WMoSn (I4/mmm, No. 139), pressure: 3 GPa / HSE06 / electronic density of states near the Fermi level (within about 0.2 eV) 0.218 states/eV per atom
Au$_4$H$_4$SeS$_3$ (Cm, No. 8), under biaxial strain of -2.4% in the (100) plane / HSE06+D3(BJ) / calculated E$_{gap}$ 2.08 eV
LuSc$_2$AlO$_6$ (R3, No. 146) / MACE-MPA-0 (machine-learned potential) / Hill-averaged shear modulus G$_H$ 85.51 GPa / Hill-averaged Young's modulus 221.3 GPa / C11 312.5 GPa / C12 143.1 GPa / C13 108.6 GPa / C33 274.7 GPa
Ta$_2$V$_4$C$_3$ (P3m1, No. 156) / r²SCAN / electronic density of states near the Fermi level (within about 0.2 eV) 0.352 states/eV per atom